First-principles data

compound  symmetry  theory  result
W3Te2S4  P1  r2SCAN+rVV10  theoretical bandgap 1.03 eV
TiIr2Ga  Fm-3m  r²SCAN  lowest Γ-point phonon frequency excluding acoustic modes (imaginary reported as negative) -51.53 1/cm